Calculated properties

Calculations on the point defect Fe_Cu in SrCuIn3 [I4mm] (substituted fraction x = 1/5) with DFT-r2SCAN (remark: doubtful) yield a total magnetic moment per cell of 2.916 Bohr magnetons. Calculations on Mo3SiGe5 [C2] with HSE03 yield a median optical transition energy E_med of 2.603 eV. Calculations on a neutral Te vacancy (site 3 of 4) in a sheet of ReTe2 (36-atom cell) with DFT-r2SCAN yield an electron affinity of 3.86 eV. With DFT-r2SCAN, we obtain for ZnHfN2 [I-42d] an enthalpy of formation of -1.09 eV/atom. Calculations on Ti3Rh (001) [Cmcm] (13.1 Å thick film) with r2SCAN+SOC yield a WF of 4.23 eV. Calculations on a thin film exposing the (100) face of Ca2Pd2Cu (~7 Å thick, indexed on the ordered crystal's axes, outermost Ca replaced by Mg) with DFT-HSE06 yield a WF of 3.98 eV. Calculations on CaCo4In6 [I-42m] with DFT-PBEsol yield a density of states within about 0.4 eV of the Fermi energy of 0.965 states/eV per atom, a spin polarization ratio near the Fermi energy of -38.62 %, a G_VRH of 37.60 GPa, a Young's modulus E in the Hill approximation of 98.94 GPa, a stiffness matrix element C11 of 137.4 GPa and a stiffness matrix element C12 of 51.42 GPa. Calculations on the point defect V_P (q = 0) (8-fold site) in Co7P4 [P-6m2] (33 atoms per supercell) with PBEsol+DMFT yield a largest persistent d-electron local moment in the paramagnet of 1.270 Bohr magnetons and a maximum short-time (τ = 0) d-shell moment of 1.731 Bohr magnetons. Calculations on Sn2Ge3C (100) [Imm2] (5.8 Å thick film) with DFT-r2SCAN yield a density of states within about 0.2 eV of the Fermi energy of 0.308 states/eV per atom. With BEEF-vdW, we obtain for Ti2Ni2Al [P4/mbm] a density of states within about 0.4 eV of the Fermi energy of 0.714 states/eV per atom. Calculations on Mn substituting for Ge in In2Ge2O7 [Fd-3m] (1 in 8) with PBE0 yield a calculated maximum gap around the Fermi energy of 3.934 eV, a calculated ε(lowest unoccupied) − ε(highest occupied) of 3.934 eV, a total magnetic moment per cell of 3 Bohr magnetons and a maximum spin magnetic moment on a single atom of 2.764 Bohr magnetons. Experimentally, undoped In2Ge2O7 (C2/m) has a band gap of 4.43 eV. Calculations on Ba2BiNbO6 [C2/m] with HISS yield an average electron effective mass of 0.51 m_e. With DFT-r2SCAN, we obtain for Cs4FeO3 [P-1] a calculated maximum gap around the Fermi energy of 1.241 eV and a calculated ε(lowest unoccupied) − ε(highest occupied) of 1.241 eV. With DFT-HSE06, we obtain for CeRh2Ge2 (100) [I4/mmm] (4.1 Å thick film) (remark: doubtful) a spin polarization ratio near the Fermi energy of -3.09 % and a maximum spin magnetic moment on a single atom of 0.974 Bohr magnetons. Calculations on the point defect V_Ga (q = 0) in ordered CaIn0.5Ga0.5N [P4mm] (24 atoms per supercell) with DFT-r2SCAN yield a density of states within about 0.4 eV of the Fermi energy of 0.299 states/eV per atom. With DFT-r2SCAN, we obtain for LaAlWO6 (11-20) [P312] (7.6 Å thick film) an electron affinity of 3.74 eV. Calculations on a thin film exposing the (100) face of Au2InSn (~8 Å thick ({11-20} of the parent hexagonal lattice)) with rVV10 (remark: doubtful) yield a density of states within about 0.2 eV of the Fermi energy of 0.466 states/eV per atom. Calculations on the (010) surface of AgSbSe [Pnma] (10.7 Å film) with DFT-r2SCAN yield a surface energy γ of 0.37 J/m². With DFT-HSE06, we obtain for Pd substituting for Pt in Pt2NiAl3 [P-4m2] (1 in 8) (remark: doubtful: it includes the strain energy of another functional's geometry) a ΔE_sub of 0.78 eV. Calculations on the point defect Al_Ge (site 1 of 3) in Sc2Pt3IrGe4 [C222] (substituted fraction x = 1/12) with MACE-MPA-0 (machine-learned potential) yield a ΔE_sub of -1.05 eV. With DFT (LDA), we obtain for In3Al4P6As [Cm] a calculated maximum gap around the Fermi energy of 1.393 eV and a calculated ε(lowest unoccupied) − ε(highest occupied) of 1.393 eV. Calculations on the point defect Cd_Au (11-fold site) in Au4Ag7 [P-6m2] (substituted fraction x = 1/16) with DFT-PBEsol yield a ΔE_sub of -0.14 eV. Calculations on ScInTe2 [R-3m] with PET-MAD-S 1.6 (machine-learned potential) yield a softest optical mode frequency at q = 0 (negative if unstable) of 53.70 cm-1. Calculations on Y2NiIn (110) [P4/mmm] (9.6 Å thick film) with DFT-PBEsol yield a surface energy γ of 1.02 J/m².